{"compound": "orthorhombic LuPd2Al", "space_group": "#62", "method": "r²SCAN", "volume [Å³/atom]": 17.7}
{"compound": "MgCuAs", "space_group": "P-3", "method": "r²SCAN", "energy of formation [eV/atom]": -0.24}